Task: estimate the MACE-MPA-0 (machine-learned potential) result for Li2Cu (P4/mmm).
Answer: softest optical mode frequency at q = 0 (negative if unstable) 64.92 cm⁻¹

Q: What does DFT (r2SCAN) give for Ba2NBr (R-3m)?
A: The softest optical mode frequency at q = 0 (negative if unstable) is 63.38 cm⁻¹, the directionally averaged lattice thermal conductivity κL at 300 K is 1.386 W/(m K), the basal-plane (⊥ c) lattice thermal conductivity at T = 300 K is 1.469 W/(m K), the lattice thermal conductivity κL along c at 300 K is 1.221 W/(m K) and the average lattice thermal conductivity of the isotopically pure crystal at 300 K is 1.389 W/(m K).

Q: What does PET-OMat-S (machine-learned potential) give for Sc2Ni4BCSi2 (Amm2)?
A: The softest optical mode frequency at q = 0 (negative if unstable) is 119.4 cm⁻¹.

Q: What does MACE-MPA-0 (machine-learned potential) give for cinnabar mercury telluride (sheared by +2.4% between the [11-20] and [0001] axes)?
A: The softest optical mode frequency at q = 0 (negative if unstable) is 23.09 cm⁻¹.